At the PBEsol+SOC level, Co₃Zn₄ intermetallic (R3̄m) (keeping the Ir₃Zn₄ lattice) shows a largest single-atom μ_orb (magnitude) of 0.109 μ_B.

According to r²SCAN+SOC, L12 VPd₃ (uniaxial strain ε = +4.5% along [001]) has a largest single-atom μ_orb (magnitude) of 0.023 μ_B.

According to PBEsol+SOC, the copper iron selenide CuFe₂Se₄ (C2/m) has a largest single-atom μ_orb (magnitude) of 0.088 μ_B.

According to PBEsol+SOC, PdCo₂PtIn₂ intermetallic (P3m1) has a largest single-atom μ_orb (magnitude) of 0.094 μ_B.